Computed values

Crystal  System  Method  Remark  Electric quadrupole coupling constant C_Q of the O-17 nucleus [MHz]  Asymmetry parameter η of the electric field gradient tensor
low-density amorphous InGaZnO4 (5.53 g/cm³)  O atom (bonded to 2 In and 1 Zn; 3.95 Å from the defect) at an O vacancy holding two H (charge +2; as one H on metal and a hydroxyl; the missing O was bonded to 2 In and 1 Zn; nearest metals In at 2.1 Å, In at 2.1 Å, Zn at 2.6 Å, Zn at 3.6 Å and Zn at 3.6 Å)  r2SCAN  such values missed their lab check; a learned potential made the glass  5.04  0.50